When ordered Ta₀.₅Nb₀.₅Mo₇ [#65] is calculated with r2SCAN, the orbital-resolved DOS at EF for Ta 5d (eV⁻¹ per Ta atom) is 0.28, the orbital-resolved DOS at EF for Nb 4d (eV⁻¹ per Nb atom) is 0.30 and the orbital-resolved DOS at EF for Mo 4d (eV⁻¹ per Mo atom) is 0.43. When V₁₂IrPt₃ [#47] is calculated with r2SCAN, the orbital-resolved DOS at EF for V 3d (eV⁻¹ per V atom) is 1.16, the orbital-resolved DOS at EF for Ir 5d (eV⁻¹ per Ir atom) is 0.36 and the orbital-resolved DOS at EF for Pt 5d (eV⁻¹ per Pt atom) is 0.45. When Sr₃Al₂Ge₂ [#71] is calculated with r2SCAN, the orbital-resolved DOS at EF for Sr 4d (eV⁻¹ per Sr atom) is 0.35, the orbital-resolved DOS at EF for Al 3p (eV⁻¹ per Al atom) is 0.20, the orbital-resolved DOS at EF for Ge 4s (eV⁻¹ per Ge atom) is 0.002 and the orbital-resolved DOS at EF for Ge 4p (eV⁻¹ per Ge atom) is 0.13. We ran r2SCAN on PdAg [#187] and found that its orbital-resolved DOS at EF for Pd 4d (eV⁻¹ per Pd atom) is 0.72 and its orbital-resolved DOS at EF for Ag 4d (eV⁻¹ per Ag atom) is 0.034.